Simulation summary

[transition-state theory on PBEsol with r2SCAN+rVV10's prefactor] a single Hf adatom at an A step (with a square microfacet) of Ir(111) (remark: the same calculation in r2SCAN+rVV10 missed its lab check on barriers; the prefactor is assumed, and may be tenfold off): step-edge exchange rate per path for adatom descent at 25 °C = 0.018 s⁻¹, step-edge exchange rate per path for adatom descent at 100 °C = 12 s⁻¹, step-edge exchange rate per path for adatom descent at 250 °C = 20000 s⁻¹, step-edge exchange rate per path for adatom descent at 400 °C = 1.2e+06 s⁻¹
[transition-state theory on RPBE with PBEsol's prefactor] single Ir adatom at an A step (with a square microfacet) of Hf(0001) (remark: the same calculation in r2SCAN+rVV10 missed its lab check on barriers; the slab's magnetism may be an artefact; the prefactor is assumed, and may be tenfold off): step-edge exchange rate per path for adatom descent at 25 °C = 0.10 s⁻¹, step-edge exchange rate per path for adatom descent at 100 °C = 51 s⁻¹, step-edge exchange rate per path for adatom descent at 250 °C = 61000 s⁻¹, step-edge exchange rate per path for adatom descent at 400 °C = 3.1e+06 s⁻¹
[transition-state theory on RPBE with r2SCAN+rVV10's prefactor] a single W adatom at an A step (with a square microfacet) of Os(0001) (remark: the same calculation in r2SCAN+rVV10 missed its lab check on barriers; the prefactor is assumed, and may be tenfold off): step-edge exchange rate per path for adatom descent at 25 °C = 5.8e-05 s⁻¹, step-edge exchange rate per path for adatom descent at 100 °C = 0.13 s⁻¹, step-edge exchange rate per path for adatom descent at 250 °C = 840 s⁻¹, step-edge exchange rate per path for adatom descent at 400 °C = 110000 s⁻¹
[transition-state theory on RPBE with r2SCAN+rVV10's prefactor] Co/Au(111) (single adatom, B step, triangular microfacet) (remark: the same calculation in r2SCAN+rVV10 missed its lab check on barriers; the prefactor is assumed, and may be tenfold off; only a scale, as the barrier is under 3 kT): step-edge exchange rate per path for adatom descent at 25 °C = 1.8e+11 s⁻¹, step-edge exchange rate per path for adatom descent at 100 °C = 2.8e+11 s⁻¹, step-edge exchange rate per path for adatom descent at 250 °C = 4.6e+11 s⁻¹, step-edge exchange rate per path for adatom descent at 400 °C = 6.2e+11 s⁻¹
[transition-state theory on r2SCAN+rVV10] Co/Ag(111) (single adatom, B step, triangular microfacet) (remark: this method missed its lab check on barriers; the prefactor is assumed, and may be tenfold off; only a scale, as the barrier is under 3 kT): step-edge exchange rate per path for adatom descent at 100 °C = 1.4e+11 s⁻¹, step-edge exchange rate per path for adatom descent at 250 °C = 3.1e+11 s⁻¹, step-edge exchange rate per path for adatom descent at 400 °C = 4.8e+11 s⁻¹
[transition-state theory on RPBE with PBEsol's prefactor] single Pt adatom at an A step (with a square microfacet) of Ru(0001) (remark: the same calculation in r2SCAN+rVV10 missed its lab check on barriers; the prefactor is assumed, and may be tenfold off): step-edge exchange rate per path for adatom descent at 25 °C = 0.25 s⁻¹, step-edge exchange rate per path for adatom descent at 100 °C = 97 s⁻¹, step-edge exchange rate per path for adatom descent at 250 °C = 88000 s⁻¹, step-edge exchange rate per path for adatom descent at 400 °C = 3.9e+06 s⁻¹
[transition-state theory on RPBE with r2SCAN+rVV10's prefactor] single Mn adatom at a densely packed step edge of Pt(100) (remark: the same calculation in r2SCAN+rVV10 missed its lab check on barriers; the prefactor is assumed, and may be tenfold off): step-edge exchange rate per path for adatom descent at 25 °C = 19 s⁻¹, step-edge exchange rate per path for adatom descent at 100 °C = 3600 s⁻¹, step-edge exchange rate per path for adatom descent at 250 °C = 1.4e+06 s⁻¹, step-edge exchange rate per path for adatom descent at 400 °C = 3.9e+07 s⁻¹
[transition-state theory on PBEsol] a single Ni adatom at an A step (with a square microfacet) of Ti(0001) (remark: the same calculation in r2SCAN+rVV10 missed its lab check on barriers; the program warned about an electronic state; the prefactor is assumed, and may be tenfold off): step-edge exchange rate per path for adatom descent at 25 °C = 640000 s⁻¹, step-edge exchange rate per path for adatom descent at 100 °C = 1.4e+07 s⁻¹, step-edge exchange rate per path for adatom descent at 250 °C = 4.6e+08 s⁻¹, step-edge exchange rate per path for adatom descent at 400 °C = 3.2e+09 s⁻¹
[transition-state theory on PBEsol with r2SCAN+rVV10's prefactor] single Al adatom at a B-type step on Al(111) with 50% Ta in the edge row, at every other site (remark: the same calculation in r2SCAN+rVV10 missed its lab check on barriers; the added element's arrangement is assumed; the prefactor is assumed, and may be tenfold off; only a scale, as the barrier is under 3 kT): step-edge exchange rate per path for adatom descent at 250 °C = 2.3e+11 s⁻¹, step-edge exchange rate per path for adatom descent at 400 °C = 4e+11 s⁻¹
[transition-state theory on r2SCAN+rVV10 with PBEsol's prefactor] single Ta adatom at a densely packed step edge of Rh(100) (remark: this method missed its lab check on barriers; the program warned about an electronic state; the slab's magnetism may be an artefact; the prefactor is assumed, and may be tenfold off): step-edge exchange rate per path for adatom descent at 25 °C = 8.0 s⁻¹, step-edge exchange rate per path for adatom descent at 100 °C = 1600 s⁻¹, step-edge exchange rate per path for adatom descent at 250 °C = 650000 s⁻¹, step-edge exchange rate per path for adatom descent at 400 °C = 1.8e+07 s⁻¹
[transition-state theory on PBEsol with r2SCAN+rVV10's prefactor] single Fe adatom at a densely packed step edge of Mo(110) (remark: the same calculation in r2SCAN+rVV10 missed its lab check on barriers; the prefactor is assumed, and may be tenfold off): step-edge exchange rate per path for adatom descent at 25 °C = 0.48 s⁻¹, step-edge exchange rate per path for adatom descent at 100 °C = 160 s⁻¹, step-edge exchange rate per path for adatom descent at 250 °C = 120000 s⁻¹, step-edge exchange rate per path for adatom descent at 400 °C = 4.9e+06 s⁻¹